Calculated properties

[DFT-r2SCAN] HfNi2Si2 [I4/mmm], under uniaxial strain of -1% in the [001] direction: ρλ figure of merit for c-axis transport = 7.160 10⁻¹⁶ Ω m², total energy per atom referenced to zero strain = 0.639 meV/atom, tension-positive uniaxial stress = -1.705 GPa
[DFT-r2SCAN] YScSe2 [R3m]: ρλ figure of merit for c-axis transport = 66.74 10⁻¹⁶ Ω m²
[DFT-r2SCAN] Ta3Nb2Ag [P4/mmm]: ρλ figure of merit for c-axis transport = 15.76 10⁻¹⁶ Ω m²
[DFT-r2SCAN] CuSn2Sb [R3m]: ρλ figure of merit for c-axis transport = 6.335 10⁻¹⁶ Ω m²
[DFT-PBEsol] Ti2Zn [P-62m], in the Ti2Al lattice: ρλ figure of merit for c-axis transport = 13.65 10⁻¹⁶ Ω m²
[DFT-r2SCAN] NbNiSi [I4/mmm], on the lattice of ZrNiSi: ρλ figure of merit for c-axis transport = 11.04 10⁻¹⁶ Ω m²
[DFT-r2SCAN] La5Te [P4/mmm]: ρλ figure of merit for c-axis transport = 21.31 10⁻¹⁶ Ω m²
[DFT-r2SCAN] ScZr2N3 [P-3m1]: ρλ figure of merit for c-axis transport = 14.27 10⁻¹⁶ Ω m²
[DFT-PBEsol] YNiCuSi2 [I-4m2]: ρλ figure of merit for c-axis transport = 8.338 10⁻¹⁶ Ω m²
[DFT-r2SCAN] KRh2P2 [I4/mmm]: ρλ figure of merit for c-axis transport = 329.1 10⁻¹⁶ Ω m²
[DFT-PBEsol] Au4Cu [I4/mmm]: ρλ figure of merit for c-axis transport = 9.413 10⁻¹⁶ Ω m²
[DFT-r2SCAN] HfW2C3 [P-3m1], in the HfNb2C3 lattice: ρλ figure of merit for c-axis transport = 10.07 10⁻¹⁶ Ω m²